Simulation summary

Compound	Space group	Method	Result	experiment
C11H12N4O7S	#1	r²SCAN+rVV10 shifted to the HSE06 gap	refractive index at 589 nm (at 39° from b) 1.56; refractive index at 589 nm (at 45° from a) 2.05; refractive index at 589 nm (at 31° from c) 2.39	-
phase II PCl5	-	r²SCAN+rVV10 shifted to the HSE06 gap	refractive index at 589 nm (across c) 1.84; refractive index at 589 nm (along c) 1.86	refractive index 1.674 (tetragonal, single crystal, at 589 nm, in the basal plane), refractive index 1.708 (tetragonal, single crystal, at 589 nm, along c)
K2BeSnF6	#1	r²SCAN shifted to the HSE06 gap	refractive index at 589 nm (at 12° from b) 1.47; refractive index at 589 nm (nearly perpendicular to the ab plane) 1.49; refractive index at 589 nm (at 40° from a) 1.49	-
Cs3Ca2NpSe6	#12	r²SCAN+rVV10 shifted to the HSE06 gap	refractive index at 589 nm (nearly perpendicular to the ab plane) 2.48; refractive index at 589 nm (along b) 2.95; refractive index at 589 nm (at 9° from a) 3.29	-
Sm2DyYN4	#10	r²SCAN shifted to the HSE06 gap	refractive index at 589 nm (nearly perpendicular to the ab plane) 2.82; refractive index at 589 nm (along b) 2.83; refractive index at 589 nm (at 4° from a) 2.84	-
NiPd3O6	#65	r²SCAN+U shifted to the HSE06 gap	refractive index at 589 nm (along a) 4.03; refractive index at 589 nm (along b) 4.22; refractive index at 589 nm (along c) 3.75	-
Yb2(C3H2O6)3·6H2O	R32	r²SCAN+rVV10 shifted to the HSE06 gap	refractive index at 589 nm (across c) 1.53; refractive index at 589 nm (along c) 1.49	-
CH4CsN3	#62	r²SCAN+rVV10 shifted to the HSE06 gap	refractive index at 589 nm (along a) 1.73; refractive index at 589 nm (along b) 1.87; refractive index at 589 nm (along c) 1.74	-
V6O11F	#1	r²SCAN+U shifted to the HSE06 gap	refractive index at 589 nm (at 48° from b) 2.72; refractive index at 589 nm (at 44° from c) 3.00; refractive index at 589 nm (at 43° from b) 3.26	-
Rb2(O2)Br	#12	r²SCAN+rVV10 shifted to the HSE06 gap	refractive index at 589 nm (at 36° from c) 1.51; refractive index at 589 nm (at 43° from a) 1.53; refractive index at 589 nm (along b) 1.60	-
Mg2InCr3S8	#166	r²SCAN shifted to the HSE06 gap	refractive index at 589 nm (across c) 2.80; refractive index at 589 nm (along c) 2.72	-
chinleite-(Nd) (NaNd(SO4)2·H2O)	-	r²SCAN shifted to the HSE06 gap	refractive index at 589 nm (across c) 1.60; refractive index at 589 nm (along c) 1.64	refractive index 1.62 (at 589 nm, greatest principal value)
SrCaMgSbAs	Cmc21	r²SCAN+rVV10 shifted to the HSE06 gap	refractive index at 589 nm (along a) 3.46; refractive index at 589 nm (along b) 3.43; refractive index at 589 nm (along c) 3.33	-
C4H7N3O3	#14	r²SCAN+rVV10 shifted to the HSE06 gap	refractive index at 589 nm (at 25° from c) 1.47; refractive index at 589 nm (along b) 1.78; refractive index at 589 nm (at 18° from a) 1.80	-
C16H19NO2	#4	r²SCAN+rVV10 shifted to the HSE06 gap	refractive index at 589 nm (nearly perpendicular to the ab plane) 1.63; refractive index at 589 nm (along b) 1.72; refractive index at 589 nm (at 6° from a) 1.79	-
Na3HgAs	#11	r²SCAN+rVV10 shifted to the HSE06 gap	refractive index at 589 nm (nearly perpendicular to the bc plane) 3.78; refractive index at 589 nm (along b) 3.91; refractive index at 589 nm (at 3° from c) 3.73	-